Simulation summary

A P_Ga center in 3C-gallium(III) phosphide (charge -1, spin 1/2, about C3v symmetry, nucleus: Ga with 4 P at 2.32 to 2.38 Å, 4.66 Å from the atom with the most spin, mean of 3 alike) was studied in PBEsol on HSE06 geometries (remark: the isotropic part lacks core polarization), where its isotropic hyperfine parameter a(⁶⁹Ga) equals -4.72 MHz and its axial hyperfine coupling constant b of ⁶⁹Ga (with A∥ = a + 2b) equals 0.33 MHz.